Simulation summary

Compound; Space group; System; Functional; Remark; Result
PdY; Cmcm; -; RPBE; -; "lattice constant a 3.7807 Å; lattice constant b 10.6642 Å; lattice constant c 4.6264 Å"
low-density non-crystalline InGaZnO4 (mass density 5.24 g/cm³); -; "Zn atom (bonded to 3 O; 3.51 Å from the defect) at an O vacancy (charge 0; the missing O was bonded to 2 Ga and 1 Zn; nearest metals Ga at 1.6 Å, Ga at 1.7 Å, Zn at 2.6 Å, Ga at 3.3 Å and Zn at 3.5 Å)"; r2SCAN meta-GGA; "such values missed their lab check; a learned potential made the glass"; "quadrupole coupling C_Q of ⁶⁷Zn 53.5 MHz; field-gradient asymmetry η 0.23"
rutile TiO2 with 2 Te for Ti in 8 formula units; -; one quasi-random cell, stress-free, space group Cm, the ideal rutile cell's axes a ≤ b; r2SCAN+rVV10; "not checked against measurements; undoped rutile TiO2 comes out much too soft; includes local shifts around the defects"; "mean polar displacement of Ti along a 0.018 Å; mean polar displacement of Ti along b 0.018 Å; mean polar displacement of Ti along c 0.115 Å"
isolated neutral Be–Sb diatomic system; -; lowest of the calculated electronic states; scalar-relativistic r2SCAN; -; "highest occupied orbital energy (0.125 Å apart) -2.15 eV; highest occupied orbital energy (0.15 Å apart) -1.21 eV; highest occupied orbital energy (0.2 Å apart) -7.31 eV; highest occupied orbital energy (0.25 Å apart) -7.21 eV; highest occupied orbital energy (0.3 Å apart) -6.74 eV; highest occupied orbital energy (0.35 Å apart) -6.11 eV"
w-Al0.67Sc0.33N:B with B at 8.33% of cation sites; -; (0001) thin film under +1% biaxial strain, one quasirandom Al28Sc16B4N48 supercell; r2SCAN+rVV10; this method missed its lab check; "optical permittivity perpendicular to c 5.13; optical permittivity along c 5.39"
the hcp Ru(0001) / 7 H atoms per nm² / hcp Ru(0001) junction; -; listed from the bottom up, close-packed rows parallel; PBEsol + Landauer transport; "the same calculation in r2SCAN missed its lab check on sharp joins of pure metals; an idealized interface"; "specific resistance 0.0732 fΩ m²; mean electron reflection probability 10.9 %; Landauer conductance per area 1.489 ×10¹⁵ S/m²"
clean m-HfO2(001); -; "etch step *OH + *OH → *O + H2O(g) (H2O forming from OH and a neighbouring OH; once the site has reacted with 2 HBr), 1.06 nm^2 surface supercell"; RPBE//r2SCAN+rVV10; "not checked against measurements; the initial surface may have a lower form; the surface is metastable, as it has a lower form"; reaction energy (to the separated products) 1.06 eV
missing oxygen atom in amorphous In-Ga oxide with an In-to-Ga atomic ratio of 1:5; -; number of atoms: 180, sample index: 5; DD-PBE0 + transition-state theory with r2SCAN prefactors; "a learned potential made the glass; not checked against measurements"; "log10 of the defect's diffusivity in cm²/s (charge +2, at 100 °C) -21.9; log10 of the defect's diffusivity in cm²/s (charge +2, at 200 °C) -17.4; log10 of the defect's diffusivity in cm²/s (charge +2, at 300 °C) -14.5; log10 of the defect's diffusivity in cm²/s (charge +2, at 400 °C) -12.6"
Sn_5 on clean β-Mo2N(001); -; most stable structure located, not reacted with the substrate; DFT (PBEsol); the same calculation in r2SCAN+rVV10 missed its lab check; "binding energy per atom against isolated adatoms (positive if bound) -0.11 eV; energy to detach one atom as an isolated adatom -0.04 eV; energy to split into adsorbed clusters of 3 and 2 atoms 0.61 eV"
interstitial F in amorphous In-Ga-Zn oxide (In:Ga:Zn = 3:1:2); -; Fermi level at the conduction band minimum, against ½F2; HSE06 hybrid DFT; "a learned potential made the glass; not checked against measurements"; standard deviation over sites of the formation energy (charge -1) 0.29 eV
bare TiN(100); -; "reaction [C4H9S]* + Zr(NMe2)4 → NMe2* + [C4H9S]Zr(NMe2)3 (Zr(NMe2)4 = tetrakis(dimethylamido)zirconium) at a full inhibitor layer of butanethiol (bound by BuSH → C4H9S* + ½ H2; 5.6 per nm²), 1.78 nm² cell, gas at 10 Pa"; transition-state theory on r2SCAN+rVV10; "not checked against measurements; from a constrained structure, not a true saddle; the final products' energy is unknown; the reference layer relaxed to a lower form; with estimated vibrations"; "log10 of the net rate per site in s⁻¹, ignoring competing reactions (150 °C) -74.4; log10 of the net rate per site in s⁻¹, ignoring competing reactions (250 °C) -61.7; log10 of the net rate per site in s⁻¹, ignoring competing reactions (350 °C) -53.0"
dissociation of adsorbed CH2OH into adsorbed HCHO and an adsorbed H atom on Al-terminated γ-TiAl(110); -; -; RPBE//rev-vdW-DF2; not checked against measurements; reaction energy (each species adsorbed separately) -0.93 eV